r²SCAN+rVV10 gives one Cd atom on defect-free freestanding single-layer 1T-PtSe₂ (remark: this method missed its lab check; may not be converged) a maximum binding energy over all sites, relative to the free atom (positive = bound) of 0.29 eV, an energy at the penetration transition state, referenced to the free atom of 1.82 eV, an energy at the most stable site relative to bulk Cd of 1.04 eV and an energy change on moving one Cd atom from the bulk to the transition state for crossing the sheet of 3.15 eV.